tetragonal Mg4RhCd (space group P4/mmm) / GGA-PBEsol / cell volume per atom 19 Å³/atom
cubic TiIrGe (space group F-43m) / GGA-PBEsol / cell volume per atom 17 Å³/atom
orthorhombic TaCu (space group Pmmn) / PET-MAD-S 1.6 (machine-learned potential) (remark: doubtful: it relaxed to a cell whose proportions differ from the given one's by over 8%) / cell volume per atom 15 Å³/atom
tetragonal Li2ZnGeTe4 (space group I-4) / HSE06 / cell volume per atom 30 Å³/atom
tetragonal Li2ClBr (space group P-4m2), at p = 1 GPa / r2SCAN+D3(BJ) / cell volume per atom 21 Å³/atom
tetragonal ScZrTaO6 (space group P42nm) / MACE-MPA-0+D3(BJ) (machine-learned potential) / cell volume per atom 12 Å³/atom
hexagonal IrCuAl2 (space group P63mc) / TM / cell volume per atom 14 Å³/atom
trigonal Hf6O (space group P-31m) / PET-OMAD-S (machine-learned potential) / cell volume per atom 19 Å³/atom
Pd3Ag (space group I4/mmm) / vdW-DF3-opt2 / cell volume per atom 15 Å³/atom
monoclinic CdPt2Si2 (space group C2/m) / r²SCAN / cell volume per atom 17 Å³/atom
orthorhombic Ca2SiS4 (space group Ama2) / GGA-PBEsol / cell volume per atom 22 Å³/atom
KAuC2 (space group P42/mmc), -2.4% biaxial strain in the (001) plane / WC / cell volume per atom 24 Å³/atom
CsRbSb2STe3 (space group P1) / PET-MAD-S 1.6 (machine-learned potential) / cell volume per atom 43 Å³/atom
tetragonal MgScNO (space group P4/mmm), at p = 7.5 GPa / PET-OMAD-S (machine-learned potential) / cell volume per atom 10 Å³/atom
monoclinic Mo2SiGe3 (space group C2) / MACE-MPA-0 (machine-learned potential) / cell volume per atom 15 Å³/atom
Sr2Ca2Mg2SbAsP2 (space group Cm) / HISS / cell volume per atom 27 Å³/atom
tetragonal Sr4Zn (space group I4/m) / HSEsol / cell volume per atom 44 Å³/atom
orthorhombic FrPtH2 (space group Cmcm) / GGA-PBEsol / cell volume per atom 23 Å³/atom
monoclinic CsLiTeBr4Cl2 (space group C2) / GGA-PBEsol / cell volume per atom 36 Å³/atom
tetragonal YOsGe3 (space group I4mm) / OFR2 / cell volume per atom 19 Å³/atom
orthorhombic CsZnI3 (space group Cmc21) / r²SCAN / cell volume per atom 45 Å³/atom
tetragonal ZrTiAg (space group I4mm) / HSE06 / cell volume per atom 19 Å³/atom
tetragonal Ti5Ru (space group P4/mmm) / HSE06 / cell volume per atom 16 Å³/atom
rhombohedral Cd4Hg3S6Se (space group R3m), at p = 4 GPa / GAM / cell volume per atom 26 Å³/atom